| Compound | Symmetry | System | Theory | Remark | Highest Γ-point phonon frequency [cm⁻¹] |
|---|---|---|---|---|---|
| MgHfSiO5 | Cc, no. 9 | - | MACE-MPA-0 (machine-learned potential) | without LO-TO splitting | 953 |
| chalcopyrite AgAlS2 | I-42d, no. 122 | +1.2% (001) biaxial strain | DFT-r2SCAN | without LO-TO splitting | 442 |
| V2Pd | P4/nmm, no. 129 | - | DFT-PBEsol | without LO-TO splitting | 329 |
| Ta7Mo | Cmmm | - | DFT-HSE06 | without LO-TO splitting | 201 |